Relaxed structures from a DFT study of these cases:
- C on Ga's site with added H near the interface of Si3N4 on the polar faces of GaN
- C on Ga's site near the interface of Si3N4 on the polar faces of GaN

They can include metastable forms and reference structures, such as a clean host or a free molecule. Learned potentials proposed many of the starting structures, and made any amorphous part.

A periodic cell (CGa74H22N146Si50, charge +1, net moment 1 μB), relaxed in r2SCAN:
293
Lattice="11.4786 0 0 -0.4415 11.4701 0 -0.2932 -0.2245 23.9293" pbc="T T T"
H 7.335 10.22 0.065
N 10.17 1.209 0.466
N 0.052 6.611 0.545
N 9.191 4.393 0.701
N 7.005 1.949 0.816
N 0.781 3.546 0.838
N 6.159 4.969 0.787
N 10.55 9.612 0.815
N 4.312 11.076 0.791
N 1.694 0.399 0.875
N 3.852 2.693 0.85
N 3.087 5.758 0.861
N 5.3 8.071 0.936
N 2.181 8.847 0.855
N 8.325 7.346 0.959
N 7.443 10.375 1.058
Ga 8.753 2.481 1.254
Ga 6.543 0.249 1.441
Ga 0.416 1.662 1.364
Ga 5.704 3.159 1.415
Ga 10.97 4.853 1.417
Ga 4.775 6.249 1.423
Ga 1.808 7.008 1.36
Ga 10.164 7.808 1.36
Ga 0.843 10.155 1.427
Ga 9.256 10.948 1.363
Ga 3.382 0.884 1.466
Ga 2.6 4.072 1.465
Ga 7.87 5.556 1.493
Ga 3.935 9.323 1.505
Ga 7.031 8.589 1.629
N 0.365 1.709 3.344
N 8.81 2.478 3.277
N 10.99 4.79 3.325
N 1.73 7.066 3.333
N 10.156 7.792 3.323
N 6.54 0.18 3.409
N 3.47 0.927 3.423
N 5.671 3.26 3.383
N 2.588 3.984 3.408
N 7.919 5.566 3.439
N 4.845 6.308 3.397
N 3.928 9.347 3.431
N 0.788 10.081 3.423
N 9.241 10.886 3.367
N 7.051 8.581 3.548
Ga 1.674 0.414 4.002
Ga 10.107 1.211 3.997
Ga 7.022 1.986 3.951
Ga 3.913 2.719 4.029
Ga 0.823 3.479 3.995
Ga 9.248 4.242 3.974
Ga 6.135 5.03 4.029
Ga 3.05 5.786 3.98
Ga 2.132 8.826 4.02
Ga 10.517 9.544 4.039
Ga 7.455 10.424 4.037
Ga 0.004 6.542 4.058
Ga 8.453 7.344 4.085
Ga 5.247 8.067 4.077
Ga 4.347 11.145 4.057
N 7.008 1.997 5.928
N 9.255 4.25 5.927
N 3.102 5.771 5.943
N 0.075 6.434 5.921
N 1.636 0.351 5.982
N 10.093 1.187 5.964
N 3.92 2.719 5.983
N 0.846 3.421 5.95
N 6.207 5.08 5.978
N 5.256 8.101 6.026
N 2.129 8.839 5.967
N 7.411 10.438 6.001
N 4.324 11.154 6.003
N 8.59 7.544 6.147
N 10.344 9.385 6.116
Ga 11.041 4.759 6.543
Ga 1.728 7.028 6.543
Ga 6.516 0.244 6.601
Ga 3.41 0.94 6.616
Ga 0.382 1.683 6.628
Ga 8.767 2.479 6.572
Ga 5.691 3.267 6.582
Ga 2.59 4.006 6.579
Ga 8.002 5.57 6.551
Ga 4.821 6.295 6.602
Ga 7.01 8.66 6.594
Ga 3.874 9.372 6.605
Ga 0.758 10.027 6.645
Ga 9.164 10.912 6.636
C 9.777 8.188 6.75
N 10.03 7.991 8.187
N 8.739 2.479 8.528
N 5.647 3.277 8.536
N 2.568 4.024 8.545
N 10.987 4.772 8.515
N 7.891 5.517 8.478
N 1.746 7.102 8.503
N 3.815 9.403 8.544
N 6.482 0.268 8.562
N 3.406 0.981 8.574
N 0.37 1.725 8.602
N 4.783 6.308 8.551
N 6.821 8.791 8.562
N 0.761 10.141 8.601
N 9.161 10.941 8.585
Ga -0.018 6.596 8.966
Ga 9.229 4.237 9.114
Ga 8.622 7.106 9.1
Ga 10.078 1.246 9.208
Ga 6.96 2.03 9.194
Ga 3.88 2.761 9.21
Ga 0.837 3.511 9.233
Ga 6.108 5.039 9.164
Ga 3.003 5.792 9.188
Ga 5.069 8.108 9.156
Ga 2.084 8.87 9.224
Ga 7.388 10.558 9.223
Ga 4.272 11.172 9.188
Ga 1.68 0.445 9.286
Ga 10.489 9.727 9.264
H 7.273 8.331 9.351
N -0.11 6.686 10.928
N 8.342 7.401 10.948
N 9.18 4.356 11.03
N 10.044 1.261 11.141
N 6.123 5.008 11.105
N 2.98 5.818 11.132
N 5.216 8.066 11.075
N 4.253 11.113 11.12
N 6.974 1.987 11.157
N 3.879 2.773 11.166
N 0.812 3.551 11.227
N 2.124 8.854 11.173
N 7.402 10.426 11.167
N 1.69 0.442 11.261
N 10.522 9.764 11.288
Ga 10.947 4.907 11.599
Ga 6.441 0.189 11.734
Ga 8.756 2.581 11.701
Ga 7.85 5.629 11.705
Ga 4.767 6.266 11.711
Ga 10.09 7.93 11.72
Ga 6.968 8.617 11.696
Ga 5.644 3.235 11.785
Ga 1.639 7.072 11.772
Ga 3.905 9.309 11.77
Ga 3.459 0.985 11.873
Ga 0.334 1.735 11.855
Ga 2.587 4.069 11.927
Ga 9.103 11.027 11.89
Ga 0.912 10.124 12.012
H 3.699 1.123 13.444
H 0.2 1.532 13.389
N 8.941 2.963 13.543
N 10.793 5.22 13.538
N 6.091 0.017 13.559
N 8.085 5.791 13.602
N 5.003 6.109 13.597
N 9.988 7.831 13.603
N 6.978 8.277 13.561
N 1.385 7.137 13.7
N 4.048 8.694 13.737
N 2.947 4.283 13.794
N 9.022 0 13.93
N 5.574 3.143 13.866
H -0.01 4.553 13.949
N 1.547 9.82 13.95
H 6.546 3.394 14.083
Si 9.156 4.586 14.059
Si 8.395 7.43 14.14
H 4.249 9.625 14.138
Si 5.485 7.616 14.189
Si -0.224 6.845 14.251
H 0.441 2.67 14.439
Si 4.549 4.655 14.36
Si 2.368 8.338 14.469
H 9.32 10.977 14.488
Si 5.601 1.345 14.6
Si 6.955 11.187 14.624
Si 8.836 1.73 14.712
N 0.542 3.42 15.128
N 7.261 1.385 15.285
Si 2.169 3.909 15.263
Si 0.883 10.604 15.251
N 1.513 0.811 15.505
N 9.211 4.35 15.724
N 10.658 10.651 15.675
N 3.363 2.74 15.843
N 8.464 7.864 15.842
N 4.654 0.463 15.907
N 10.097 1.848 15.902
N 5.691 7.655 15.894
N 6.585 10.175 15.921
N -0.393 6.793 15.997
N 4.705 4.832 16.087
Si 10.614 3.473 16.161
N 2.796 8.039 16.152
Si -0.11 0.809 16.287
Si 3.014 1.179 16.281
H 9.04 5.129 16.347
N 1.949 5.258 16.391
Si 7.035 8.59 16.444
Si 9.8 7.585 16.893
Si 4.367 7.923 16.892
N 1.279 10.022 16.887
Si 5.266 10.862 16.923
Si 4.534 3.339 16.984
H 6.429 2.069 17.079
Si 0.496 5.755 17.147
Si 3.44 5.39 17.205
Si -0.373 10.197 17.297
N 4.239 9.572 17.518
N 11.069 4.211 17.605
Si 2.501 9.163 17.598
N 5.691 2.36 17.725
H 6.806 6.04 17.839
N 2.593 1.348 17.929
N 10.293 8.914 17.936
N -0.149 0.315 18.003
N 9.393 6.431 18.08
N 4.059 6.697 18.096
N 6.849 0.114 18.174
N 3.49 3.997 18.197
N 7.083 8.763 18.153
H 2.055 0.603 18.346
N 0.6 6.748 18.58
H 8.731 2.134 18.685
Si 7.924 5.984 18.795
Si 2.673 2.724 18.943
Si 7.37 10.356 18.887
Si 10.062 3.88 19.05
N 9.646 2.2 19.124
Si 5.91 1.269 19.158
N 8.355 4.42 19.335
N 2.106 8.843 19.331
Si 10.362 0.679 19.425
Si 10.563 6.506 19.369
N 8.978 10.667 19.506
Si 10.107 9.289 19.646
Si 6.503 8.116 19.723
Si 4.276 6.269 19.825
Si 1.603 7.26 19.938
N 4.979 -0.077 19.957
N 1.298 3.016 19.969
N 3.817 2.292 20.127
N 10.93 4.971 20.072
N 5.426 4.894 20.173
N 7.499 6.852 20.25
N 2.562 5.851 20.265
N 9.894 7.762 20.319
N 4.894 7.915 20.271
N 6.643 9.744 20.324
N 6.405 2.466 20.374
Si 7.119 4.031 20.442
N 2.145 0.309 20.509
Si 1.125 4.643 20.612
N -0.028 9.879 20.595
Si 1.718 10.054 20.584
Si 3.778 0.729 20.803
Si 4.9 3.36 20.767
Si 4.78 9.723 20.81
N 10.991 0.925 21.142
Si 1.133 1.585 21.059
H -0.388 10.691 21.114
Si 8.694 7.361 21.479
H 0.161 8.219 21.522
N 0.704 7.356 21.559
N 3.136 9.863 21.68
Si 7.256 10.081 21.929
N 8.365 0.27 22.164
N 7.371 4.291 22.182
N 0.777 4.814 22.322
N 8.201 8.731 22.337
N 4.53 3.622 22.431
N 9.551 6.015 22.372
N 5.529 10.128 22.414
H 7.565 0.814 22.509
N 4.082 0.922 22.48
Si 9.808 1.24 22.51
N 1.684 2.282 22.544
N 10.125 3.016 22.539
H 5.501 6.108 22.588
Si -0.156 6.224 22.65
Si 8.974 4.384 22.849
Si 0.391 3.336 23.047
Si 5.801 4.71 22.961
Si 4.052 10.809 22.966
Si 3.439 2.389 23.056
H 10.189 9.387 23.723
H 5.075 7.917 23.847
H 1.935 8.649 23.761
H 7.961 7.285 23.879

A periodic cell (CGa74H22N146Si50, charge +2), relaxed in HSE06:
293
Lattice="11.4786 0 0 -0.4415 11.4701 0 -0.2932 -0.2245 23.9293" pbc="T T T"
H 7.226 10.219 0.042
N 10.161 1.236 0.438
N 0.027 6.629 0.545
N 9.182 4.404 0.692
N 6.992 1.955 0.83
N 3.838 2.719 0.838
N 0.758 3.573 0.838
N 6.13 4.983 0.772
N 10.546 9.646 0.773
N 4.304 11.08 0.78
N 1.692 0.444 0.864
N 3.043 5.788 0.939
N 8.307 7.353 0.941
N 5.284 8.075 0.942
N 2.172 8.847 0.854
N 7.414 10.375 1.023
Ga 8.74 2.495 1.231
Ga 0.401 1.685 1.343
Ga 10.137 7.848 1.307
Ga 9.224 10.978 1.281
Ga 6.53 0.253 1.435
Ga 3.387 0.904 1.441
Ga 5.689 3.17 1.395
Ga 10.947 4.879 1.412
Ga 4.753 6.259 1.424
Ga 1.756 7.03 1.388
Ga 0.854 10.189 1.364
Ga 2.578 4.077 1.462
Ga 7.845 5.557 1.458
Ga 3.924 9.333 1.5
Ga 7.019 8.597 1.614
N 0.355 1.747 3.335
N 8.791 2.494 3.264
N 10.114 7.886 3.29
N 0.839 10.135 3.347
N 9.218 10.951 3.274
N 6.54 0.169 3.404
N 3.492 0.946 3.402
N 5.657 3.256 3.368
N 2.565 3.997 3.414
N 10.952 4.843 3.357
N 7.882 5.554 3.403
N 4.803 6.312 3.408
N 1.638 7.082 3.419
N 3.918 9.343 3.432
N 7.049 8.576 3.542
Ga 7.007 1.978 3.933
Ga 10.547 9.691 3.902
Ga 1.697 0.465 3.959
Ga 10.092 1.242 3.972
Ga 3.903 2.733 4.015
Ga 0.799 3.512 3.979
Ga 9.198 4.241 3.967
Ga 6.094 5.022 4.005
Ga 3.002 5.802 3.973
Ga -0.129 6.62 4.02
Ga 8.431 7.311 4.023
Ga 2.119 8.863 4.017
Ga 7.475 10.424 4.002
Ga 4.349 11.146 4.049
Ga 5.243 8.067 4.069
N 6.989 1.954 5.921
N 0.801 3.519 5.943
N 9.184 4.213 5.927
N 10.586 9.822 5.866
N 1.711 0.481 5.951
N 10.097 1.232 5.951
N 3.894 2.75 5.972
N 6.091 5.029 5.954
N 2.948 5.825 5.955
N 8.667 7.244 6.049
N 5.29 8.068 6.01
N 2.118 8.867 5.979
N 7.489 10.388 5.968
N 4.345 11.135 5.999
N 11.076 6.644 6.057
H 10.363 8.904 6.215
Ga 6.556 0.18 6.598
Ga 3.466 0.968 6.611
Ga 0.386 1.725 6.614
Ga 8.734 2.443 6.579
Ga 5.662 3.217 6.586
Ga 2.567 4.02 6.601
Ga 10.923 4.668 6.615
Ga 7.849 5.429 6.582
Ga 4.752 6.289 6.601
Ga 1.656 7.115 6.618
Ga 7.064 8.623 6.605
Ga 3.915 9.349 6.612
Ga 0.855 10.194 6.614
Ga 9.217 10.95 6.614
C 9.92 7.15 6.727
N 9.983 7.421 8.028
N 8.736 2.465 8.53
N 5.653 3.204 8.534
N 10.981 4.7 8.54
N 7.827 5.488 8.494
N 4.768 6.266 8.54
N 1.693 7.074 8.53
N 7.002 8.608 8.518
N 3.884 9.332 8.547
N 6.554 0.161 8.559
N 3.462 0.948 8.567
N 0.388 1.693 8.592
N 2.569 3.998 8.556
N 0.816 10.131 8.591
N 9.218 10.887 8.579
Ga 8.281 7.28 9.048
Ga 9.18 4.258 9.139
Ga -0.055 6.514 9.064
Ga 5.22 8.055 9.14
Ga 10.072 1.257 9.209
Ga 6.973 1.952 9.198
Ga 3.896 2.735 9.224
Ga 6.084 4.975 9.17
Ga 3.001 5.776 9.203
Ga 2.135 8.838 9.24
Ga 7.44 10.379 9.218
Ga 4.324 11.116 9.184
Ga 1.749 0.462 9.291
Ga 0.844 3.472 9.258
Ga 10.633 10.004 9.456
N 9.192 4.329 11.045
N -0.089 6.647 10.975
N 8.371 7.375 10.952
N 10.057 1.234 11.139
N 6.133 4.973 11.108
N 2.991 5.797 11.138
N 5.249 8.03 11.065
N 4.277 11.077 11.113
N 6.986 1.951 11.155
N 3.893 2.749 11.17
N 0.824 3.522 11.238
N 2.144 8.829 11.178
N 7.43 10.386 11.17
N 1.713 0.418 11.253
N 10.556 9.767 11.356
Ga 10.953 4.868 11.636
Ga 6.466 0.151 11.732
Ga 8.761 2.559 11.707
Ga 7.87 5.619 11.699
Ga 4.788 6.239 11.715
Ga 10.087 7.891 11.716
Ga 7.005 8.566 11.685
Ga 5.661 3.206 11.795
Ga 1.657 7.048 11.798
Ga 3.94 9.266 11.758
Ga 3.489 0.956 11.873
Ga 0.35 1.706 11.86
Ga 2.604 4.046 11.937
Ga 9.09 11.025 11.944
Ga 0.971 10.108 12.062
H 3.685 1.087 13.445
H 0.216 1.483 13.396
N 8.953 2.949 13.544
N 6.115 0.027 13.562
N 10.805 5.203 13.56
N 8.097 5.774 13.601
N 5.019 6.087 13.6
N 9.993 7.815 13.602
N 6.987 8.259 13.565
N 1.389 7.138 13.712
N 4.061 8.671 13.73
N 2.954 4.278 13.8
N 9.039 -0.007 13.943
N 5.58 3.123 13.876
H -0.007 4.539 13.988
N 1.571 9.815 13.962
H 6.55 3.381 14.093
Si 9.164 4.574 14.065
Si 8.401 7.412 14.143
H 4.266 9.599 14.127
Si 5.5 7.596 14.189
Si -0.222 6.837 14.258
Si 4.554 4.64 14.37
H 0.463 2.654 14.467
Si 2.385 8.328 14.478
H 9.336 10.977 14.509
Si 5.63 1.345 14.615
Si 6.967 11.184 14.634
Si 8.853 1.729 14.726
N 0.558 3.412 15.143
N 7.282 1.377 15.299
Si 2.181 3.913 15.276
Si 0.904 10.602 15.262
N 1.534 0.807 15.511
N 9.216 4.331 15.727
N 10.679 10.654 15.672
N 3.375 2.746 15.846
N 8.47 7.855 15.843
N 4.671 0.473 15.907
N 10.119 1.844 15.905
N 5.698 7.649 15.894
N 6.595 10.172 15.926
N -0.392 6.787 16
N 4.705 4.833 16.094
Si 10.625 3.469 16.169
N 2.809 8.039 16.157
Si -0.086 0.808 16.289
Si 3.032 1.185 16.285
H 9.037 5.106 16.35
N 1.951 5.259 16.399
Si 7.041 8.585 16.441
Si 9.804 7.581 16.894
Si 4.38 7.926 16.894
N 1.289 10.019 16.888
Si 5.277 10.865 16.925
Si 4.536 3.343 16.993
H 6.426 2.062 17.085
Si 3.443 5.395 17.208
Si 0.493 5.755 17.152
Si -0.363 10.196 17.296
N 4.246 9.575 17.513
N 11.071 4.22 17.609
Si 2.514 9.161 17.597
N 5.688 2.356 17.728
H 6.81 6.049 17.847
N 2.598 1.359 17.928
N 10.298 8.913 17.93
N -0.137 0.312 18.001
N 9.4 6.43 18.084
N 4.063 6.703 18.098
N 6.844 0.118 18.175
N 3.498 4.005 18.207
N 7.086 8.767 18.151
H 2.06 0.614 18.343
N 0.602 6.754 18.58
H 8.734 2.149 18.703
Si 7.932 5.992 18.8
Si 2.679 2.73 18.945
Si 7.37 10.361 18.879
N 9.659 2.211 19.115
Si 10.067 3.893 19.052
Si 5.904 1.276 19.159
N 8.361 4.429 19.345
N 2.114 8.848 19.329
Si 10.369 0.685 19.415
Si 10.568 6.516 19.371
N 8.981 10.674 19.493
Si 10.109 9.298 19.633
Si 6.504 8.123 19.717
Si 4.278 6.279 19.822
Si 1.605 7.268 19.931
N 4.984 -0.07 19.96
N 1.306 3.032 19.971
N 3.821 2.291 20.127
N 10.938 4.983 20.076
N 5.428 4.905 20.185
N 2.564 5.863 20.266
N 7.5 6.859 20.25
N 9.895 7.775 20.316
N 4.897 7.926 20.267
N 6.645 9.751 20.318
N 6.403 2.481 20.37
Si 7.112 4.049 20.439
N 2.143 0.32 20.506
Si 1.133 4.661 20.609
N -0.023 9.89 20.58
Si 1.721 10.064 20.571
Si 3.777 0.729 20.803
Si 4.901 3.364 20.761
Si 4.786 9.735 20.8
N 10.994 0.937 21.135
Si 1.135 1.602 21.052
H -0.381 10.701 21.097
N 0.697 7.366 21.547
Si 8.692 7.375 21.469
H 0.15 8.225 21.494
N 3.143 9.884 21.667
Si 7.264 10.089 21.917
N 8.373 0.277 22.152
N 7.363 4.306 22.182
N 0.78 4.832 22.324
N 8.199 8.738 22.335
N 4.52 3.632 22.422
N 9.547 6.029 22.368
N 5.534 10.14 22.406
H 7.563 0.83 22.451
N 4.073 0.933 22.483
Si 9.809 1.259 22.486
N 1.673 2.301 22.543
N 10.121 3.035 22.528
H 5.483 6.125 22.578
Si -0.165 6.235 22.63
Si 8.97 4.4 22.835
Si 5.786 4.724 22.939
Si 4.053 10.819 22.95
Si 3.426 2.404 23.04
Si 0.378 3.355 23.037
H 10.186 9.409 23.682
H 1.941 8.597 23.763
H 7.937 7.299 23.862
H 5.058 7.913 23.854

A periodic cell (CGa74H22N146Si50, charge +2), relaxed in HSE06:
293
Lattice="11.4786 0 0 -0.4415 11.4701 0 -0.2932 -0.2245 23.9293" pbc="T T T"
H 7.296 10.251 0.053
N 10.168 1.214 0.461
N 0.048 6.608 0.536
N 9.189 4.395 0.694
N 7.005 1.955 0.839
N 3.853 2.693 0.84
N 0.781 3.542 0.828
N 6.16 4.972 0.776
N 10.545 9.617 0.813
N 4.312 11.075 0.779
N 1.691 0.399 0.908
N 3.087 5.754 0.883
N 5.292 8.073 0.927
N 2.175 8.85 0.852
N 8.321 7.35 0.951
N 7.433 10.384 1.044
Ga 8.753 2.486 1.24
Ga 1.81 7.009 1.328
Ga 10.158 7.809 1.322
Ga 9.244 10.958 1.332
Ga 6.533 0.255 1.433
Ga 0.411 1.664 1.352
Ga 5.7 3.167 1.403
Ga 10.967 4.844 1.387
Ga 4.782 6.248 1.405
Ga 0.838 10.153 1.423
Ga 3.388 0.885 1.452
Ga 2.598 4.061 1.45
Ga 7.867 5.559 1.476
Ga 3.931 9.329 1.493
Ga 7.023 8.599 1.601
N 0.359 1.708 3.342
N 8.809 2.49 3.28
N 10.991 4.783 3.312
N 1.74 7.067 3.325
N 10.156 7.793 3.313
N 9.229 10.897 3.35
N 6.53 0.187 3.402
N 3.469 0.927 3.419
N 5.669 3.266 3.379
N 2.587 3.978 3.401
N 7.92 5.581 3.436
N 4.85 6.307 3.386
N 3.919 9.349 3.423
N 0.777 10.076 3.436
N 7.042 8.594 3.526
Ga 7.018 1.99 3.939
Ga 3.064 5.777 3.95
Ga 0.016 6.533 3.932
Ga 1.675 0.418 3.985
Ga 10.1 1.219 3.987
Ga 3.916 2.715 4.02
Ga 0.828 3.467 3.976
Ga 9.238 4.252 3.966
Ga 6.136 5.031 4.022
Ga 8.433 7.366 4.045
Ga 2.133 8.83 4.013
Ga 10.493 9.563 3.989
Ga 7.444 10.436 4.013
Ga 5.241 8.068 4.052
Ga 4.343 11.147 4.052
N 7.008 1.999 5.923
N 0.846 3.433 5.941
N 9.243 4.282 5.929
N 3.088 5.764 5.929
N 0.118 6.389 5.868
N 1.637 0.358 5.975
N 10.093 1.196 5.96
N 3.918 2.715 5.977
N 6.197 5.077 5.971
N 5.241 8.091 5.993
N 2.113 8.837 5.969
N 7.413 10.453 5.969
N 4.324 11.148 5.999
N 8.631 7.577 6.125
N 10.314 9.347 6.121
H 10.907 7.041 6.201
Ga 6.513 0.248 6.607
Ga 3.419 0.937 6.619
Ga 0.385 1.682 6.632
Ga 8.753 2.492 6.582
Ga 5.687 3.258 6.586
Ga 2.6 3.993 6.588
Ga 11.023 4.68 6.57
Ga 7.961 5.558 6.606
Ga 4.821 6.289 6.604
Ga 1.806 7.036 6.57
Ga 6.936 8.721 6.619
Ga 3.881 9.371 6.614
Ga 0.785 10.057 6.67
Ga 9.118 10.965 6.66
C 9.649 8.305 6.795
N 9.899 8.063 8.132
N 8.741 2.513 8.529
N 5.653 3.25 8.533
N 2.567 4.019 8.545
N 10.975 4.785 8.509
N 7.87 5.575 8.506
N 4.777 6.296 8.544
N 1.708 7.094 8.503
N 6.94 8.663 8.53
N 3.861 9.363 8.546
N 6.517 0.215 8.562
N 3.42 0.965 8.57
N 0.37 1.725 8.597
N 0.786 10.133 8.603
N 9.166 10.949 8.584
Ga 9.191 4.302 9.135
Ga -0.006 6.538 9.077
Ga 8.258 7.369 9.074
Ga 10.066 1.263 9.216
Ga 6.972 1.995 9.197
Ga 3.888 2.748 9.217
Ga 0.84 3.501 9.248
Ga 6.105 5.018 9.168
Ga 3.014 5.786 9.203
Ga 5.187 8.089 9.16
Ga 2.121 8.86 9.238
Ga 7.396 10.429 9.225
Ga 4.293 11.148 9.189
Ga 1.693 0.447 9.294
Ga 10.512 9.754 9.268
N 9.187 4.35 11.041
N -0.102 6.669 10.969
N 8.346 7.401 10.972
N 10.045 1.255 11.139
N 6.13 4.994 11.105
N 2.984 5.811 11.135
N 5.227 8.051 11.079
N 4.26 11.097 11.116
N 6.977 1.975 11.153
N 3.883 2.763 11.164
N 0.815 3.544 11.225
N 2.133 8.84 11.173
N 7.405 10.409 11.168
N 1.693 0.429 11.253
N 10.524 9.749 11.269
Ga 10.944 4.883 11.636
Ga 6.45 0.175 11.733
Ga 8.755 2.575 11.706
Ga 7.863 5.639 11.701
Ga 4.78 6.256 11.717
Ga 10.068 7.916 11.721
Ga 6.983 8.594 11.698
Ga 5.65 3.224 11.79
Ga 1.654 7.065 11.799
Ga 3.919 9.29 11.77
Ga 3.466 0.969 11.872
Ga 0.337 1.723 11.853
Ga 2.596 4.058 11.932
Ga 9.099 11.02 11.886
Ga 0.919 10.111 12.013
H 3.673 1.104 13.443
H 0.211 1.521 13.39
N 8.943 2.96 13.544
N 6.101 0.03 13.559
N 10.797 5.211 13.557
N 8.089 5.784 13.603
N 5.009 6.096 13.601
N 9.987 7.824 13.605
N 6.976 8.27 13.573
N 1.382 7.137 13.71
N 4.048 8.682 13.735
N 2.948 4.281 13.796
N 9.027 0 13.927
N 5.574 3.131 13.871
N 1.546 9.815 13.945
H -0.014 4.548 13.984
H 6.544 3.387 14.088
Si 9.155 4.582 14.066
Si 8.393 7.421 14.145
H 4.254 9.609 14.137
Si 5.488 7.605 14.192
Si -0.229 6.843 14.257
Si 4.548 4.645 14.367
H 0.455 2.662 14.458
Si 2.37 8.338 14.475
H 9.323 10.981 14.488
Si 5.621 1.348 14.611
Si 6.96 11.187 14.625
Si 8.846 1.728 14.715
N 0.551 3.417 15.136
Si 0.891 10.603 15.25
N 7.273 1.38 15.292
Si 2.175 3.913 15.272
N 1.523 0.808 15.506
N 9.213 4.339 15.727
N 10.668 10.654 15.67
N 3.369 2.744 15.842
N 8.465 7.858 15.845
N 4.663 0.473 15.905
N 10.111 1.846 15.898
N 5.691 7.65 15.896
N 6.588 10.174 15.919
N -0.396 6.788 15.999
N 4.701 4.83 16.092
Si 10.619 3.47 16.163
N 2.8 8.04 16.155
Si -0.097 0.807 16.284
Si 3.023 1.182 16.279
H 9.041 5.114 16.353
N 1.948 5.257 16.398
Si 7.035 8.588 16.437
Si 9.8 7.581 16.893
Si 4.372 7.926 16.893
N 1.282 10.021 16.88
Si 5.272 10.864 16.92
Si 4.532 3.338 16.988
H 6.421 2.057 17.079
Si 0.489 5.752 17.148
Si 3.439 5.391 17.207
Si -0.369 10.195 17.291
N 4.239 9.575 17.51
N 11.067 4.215 17.606
Si 2.506 9.162 17.59
N 5.686 2.352 17.724
H 6.806 6.047 17.845
N 2.595 1.354 17.924
N 10.298 8.911 17.93
N -0.143 0.311 17.998
N 9.398 6.428 18.082
N 4.059 6.699 18.096
N 7.083 8.765 18.148
N 6.844 0.113 18.172
N 3.496 4 18.205
H 2.052 0.611 18.336
N 0.599 6.748 18.577
H 8.736 2.142 18.699
Si 7.93 5.987 18.796
Si 2.68 2.723 18.943
Si 7.37 10.357 18.878
Si 10.066 3.886 19.048
N 9.657 2.206 19.121
Si 5.904 1.27 19.154
N 8.36 4.424 19.338
N 2.111 8.841 19.323
Si 10.368 0.679 19.415
Si 10.566 6.51 19.369
N 8.98 10.669 19.496
Si 10.11 9.292 19.633
Si 6.504 8.117 19.713
Si 4.277 6.272 19.819
Si 1.605 7.26 19.924
N 4.986 -0.079 19.957
N 1.306 3.021 19.969
N 3.821 2.284 20.127
N 10.936 4.976 20.073
N 5.428 4.898 20.185
N 7.5 6.853 20.248
N 2.563 5.854 20.261
N 9.894 7.769 20.316
N 4.897 7.918 20.264
N 6.647 9.743 20.318
N 6.405 2.473 20.366
Si 7.114 4.041 20.434
N 2.147 0.309 20.499
Si 1.133 4.651 20.602
N -0.022 9.881 20.581
Si 1.722 10.053 20.568
Si 3.779 0.719 20.798
Si 4.904 3.355 20.762
Si 4.787 9.725 20.798
Si 1.14 1.589 21.047
N 10.997 0.927 21.138
H -0.38 10.691 21.1
N 0.697 7.352 21.542
Si 8.691 7.365 21.468
H 0.149 8.211 21.493
N 3.143 9.873 21.666
Si 7.264 10.075 21.918
N 8.377 0.262 22.161
N 7.372 4.291 22.177
N 0.781 4.814 22.317
N 8.198 8.725 22.341
N 4.533 3.617 22.427
N 9.549 6.017 22.368
N 5.536 10.127 22.406
H 7.568 0.818 22.454
N 4.08 0.92 22.477
Si 9.814 1.241 22.493
N 1.685 2.279 22.54
N 10.125 3.016 22.539
H 5.495 6.109 22.584
Si -0.163 6.218 22.621
Si 8.974 4.386 22.835
Si 5.802 4.709 22.941
Si 4.057 10.809 22.947
Si 3.439 2.388 23.041
Si 0.391 3.334 23.031
H 10.192 9.393 23.722
H 5.062 7.919 23.839
H 1.926 8.663 23.76
H 7.96 7.293 23.871
